{"formula": "TiIr2In", "sg": "P4/mmm", "xc": "PBEsol", "E_form [eV atom⁻¹]": -0.5}
{"formula": "Lu2Ni2Ga", "sg": "Immm", "xc": "r²SCAN", "E_form [eV atom⁻¹]": -0.6}
{"formula": "Nb2WAlC2", "sg": "P6_3mc", "xc": "PBEsol", "E_form [eV atom⁻¹]": -0.4}
{"formula": "GeSnS4", "sg": "I-4", "xc": "PET-MAD-S 1.6 (machine-learned potential)", "E_form [eV atom⁻¹]": -0.4}
{"formula": "CsPbO6I", "sg": "P312", "xc": "PBEsol", "E_form [eV atom⁻¹]": -0.9}
{"formula": "VCrNi8", "sg": "P4/m", "xc": "BEEF-vdW", "E_form [eV atom⁻¹]": -0.1}
{"formula": "NaPN2", "sg": "Fd-3m", "xc": "PBEsol", "remark": "doubtful", "E_form [eV atom⁻¹]": -0.5}
{"formula": "AlAgSeS", "sg": "P3m1", "xc": "r2SCAN+SOC", "E_form [eV atom⁻¹]": -0.7}
{"formula": "ordered Si0.5Ge0.25Sn0.25", "sg": "R-3m", "xc": "TM", "E_form [eV atom⁻¹]": 0.1}
{"formula": "Pb6S3SeTe2", "sg": "C2/m", "xc": "PBEsol", "E_form [eV atom⁻¹]": -0.5}
{"formula": "RbBiSe2", "sg": "R-3m", "xc": "vdW-DF2", "E_form [eV atom⁻¹]": -0.9}
{"formula": "SbP3S2Se4", "sg": "Cm", "xc": "LDA", "E_form [eV atom⁻¹]": -0.1}
{"formula": "WTe2", "sg": "P-6m2", "xc": "HSE06", "remark": "doubtful: it includes the strain energy of another functional's geometry", "E_form [eV atom⁻¹]": -0.1, "observed": "WTe2 (Pmn21): formation enthalpy -38 kJ/mol, or -0.131 eV/atom (single crystal, 298.15 K, fluorine combustion calorimetry)"}
{"formula": "Hf2TaIr", "sg": "P4/mmm", "xc": "PBEsol", "E_form [eV atom⁻¹]": -0.4}
{"formula": "SrZnInSi2", "sg": "Imm2", "xc": "N12", "E_form [eV atom⁻¹]": -0.1}
{"formula": "Sc3Zr", "sg": "P-6m2", "xc": "r2SCAN-L", "E_form [eV atom⁻¹]": 0.0}
{"formula": "Be4Se3O", "sg": "P-43m", "xc": "r²SCAN", "E_form [eV atom⁻¹]": -1.2}
{"formula": "MgGaAlSe2STe", "sg": "P1", "xc": "PBEsol+D3", "E_form [eV atom⁻¹]": -0.9}
{"formula": "B4AsP3", "sg": "P63mc", "xc": "PET-MAD-S 1.6 (machine-learned potential)", "E_form [eV atom⁻¹]": -0.4}
{"formula": "TaTiPd4Zn2", "sg": "Cmmm", "xc": "PET-OMat-S (machine-learned potential)", "E_form [eV atom⁻¹]": -0.5}
{"formula": "TiMoSb", "sg": "I4mm", "xc": "vdW-DF3-opt2", "E_form [eV atom⁻¹]": -0.1}
{"formula": "L12 Cu3Al", "sg": "Pm-3m", "xc": "PBEsol", "E_form [eV atom⁻¹]": -0.2, "observed": "Cu3Al (phase not stated): formation enthalpy -16.8 kcal/mol (298 K)"}
{"formula": "AgIn3As2Se2", "sg": "P-4m2", "xc": "PBEsol", "E_form [eV atom⁻¹]": -0.3}
{"formula": "Nb2S5", "sg": "P2_1/m", "xc": "rVV10", "E_form [eV atom⁻¹]": -0.9}